Task: estimate the rev-vdW-DF2 result for gaseous TiC14H34N4O3, the monomer of Ti2(C7H17N2O)4O2 (C7H17N2O has SMILES CN(C)CC([O-])CN(C)C) (from the crystal with space group C2/c, 2 formula units per primitive cell, an ordered model of a disordered crystal).
Answer: electric dipole moment 2.80 D